compound; space group; case; functional; remark; result
BiSbGeO₅; Cm, monoclinic; -; r²SCAN; -; mean atomic volume 14.5 Å3/atom
Ag₂HgSiS₂Se₂; C2, monoclinic; O incorporated on the S sublattice (O_S), substitution level 1/8; HSE; -; "computed largest spacing between adjacent energy levels near the Fermi level 1.192 eV; computed gap between the highest occupied and lowest unoccupied levels 1.192 eV"
stannite Cu₂ZnSnS₄; -; Mn incorporated on the Cu sublattice (Mn_Cu), substitution level 1/8; r²SCAN; doubtful: the moment doesn't fit the electron count, so bands are partly filled on this k-mesh; "total spin moment per cell 4.668 μ_B; largest local magnetic moment (spin contribution) 4.273 μ_B"
La₂Pd₄InAl₃; C222, orthorhombic; neutral Pd-on-Al antisite (Pd_Al) (4-fold site), 30-site supercell; OFR2; -; average DOS within approximately ±0.4 eV of the Fermi level 0.660 states/eV per atom
SrRuNiO6; P312; -; AM05; -; "average DOS within approximately ±0.4 eV of the Fermi level 0.529 states/eV per atom; electron spin polarization in an energy window around EF 27.42 %; largest local magnetic moment (spin contribution) 1.058 μ_B"
ZnMnSiO₅; P1̄, triclinic; Fe incorporated on the Mn sublattice (Fe_Mn) (site 1 of 2), substitution level 1/4; GGA-PBEsol; not the ground state; substitutional energy 1.83 eV
SrCu; Pnma, orthorhombic; neutral missing Cu atom (v_Cu) (site 2 of 2), 32-site supercell; r²SCAN; -; average DOS within approximately ±0.4 eV of the Fermi level 0.555 states/eV per atom
RbNbCl₆ (112̄0) surface; R3̄, rhombohedral; slab thickness = 9.4 Å; N12-SX; -; computed energy band gap 3.66 eV
BeHg₅Te₆; Cm, monoclinic; -; HSE; -; computed energy band gap 0.45 eV
Nb5S4; I4/m; P substituting for S, 1 in 12; PET-OMat-S (machine-learned potential); -; substitutional energy 0.18 eV
Ag₇Al₃; P1, triclinic; neutral missing Al atom (v_Al) (site 3 of 3), in the aluminum-rich limit, using a cell of 30 atoms; HSE; doubtful: it includes the strain energy of another functional's geometry; formation enthalpy 0.68 eV
Hf₈Ni₃Ge; P422, tetragonal; -; MACE-MPA-0 (machine-learned potential); -; bulk modulus B0 132 GPa
MgIn₅Se₈; I4̄m2, tetragonal; neutral missing Se atom (v_Se) (next to 3 In and 1 Mg), 28-site supercell; OFR2; -; average DOS within approximately ±0.4 eV of the Fermi level 0.204 states/eV per atom
Hf₅MoSi₄; P4/m, tetragonal; -; GGA-PBEsol; -; average DOS within approximately ±0.4 eV of the Fermi level 0.463 states/eV per atom
RuPdGaAl; F4̄3m, cubic; -; vdW-DF-cx; -; formation energy from the elements -0.61 eV/atom
Sr₂Fe₂OSe₂F₂ (100) surface; I4/mmm, tetragonal; slab thickness = 8.0 Å; r²SCAN; -; work function φ 3.38 eV